1. Cu1 O1 (#131), sheared by +3% between the [110] and [001] axes: MACE-MPA-0 (machine-learned potential) frequency of the lowest Γ-point optical mode (negative values denote imaginary frequencies) 141.4 cm^-1
2. Hg1 Mn1 (#123), same cell size and shape as PdHg: PBE longitudinal wave velocity of the polycrystalline aggregate 3.218 km/s, transverse sound velocity vt of the polycrystalline aggregate 1.554 km/s, elastic Debye temperature θD 197.6 K
3. Co4 Ge1 Si3 (#146), uniaxial [11-20] strain of +2%: GFN1-xTB (tight binding) total energy per atom referenced to zero strain 2.723 meV/atom, applied uniaxial stress (σ > 0 for tension) 3.692 GPa
4. Cd1 O3 Sn1 (#12): PBE me* 0.14 mₑ
5. Al1 Ga1 O6 Sc2 (#146): MACE-MPA-0 (machine-learned potential) isotropic shear modulus μ (Hill approximation) 84.43 GPa, E_Hill 220.1 GPa, second-order elastic constant C11 322.0 GPa, second-order elastic constant C12 149.7 GPa, second-order elastic constant C13 110.4 GPa, second-order elastic constant C33 300.7 GPa
6. Cd3 Mg1 Se4 (#38), uniaxial [100] strain of +3%: revPBE me* 0.10 mₑ
7. Al2 P1 Sb1 (#166): MACE-MPA-0 (machine-learned potential) average volume per atom 19.5 Å³ per atom
8. As3 In4 Sb1 (#8): PBEsol min. As–1NN distance 2.629 Å, d_max from As to its first coordination shell 2.682 Å